First-principles data

NbAu [#123] by PET-OMat-S (machine-learned potential) => C44 106.5 GPa, Poisson's ratio (Voigt–Reuss–Hill average) 0.324, longitudinal sound speed in the polycrystalline material 4.441 km s⁻¹, polycrystalline shear wave velocity 2.268 km s⁻¹, ΘD (elastic) 290.1 K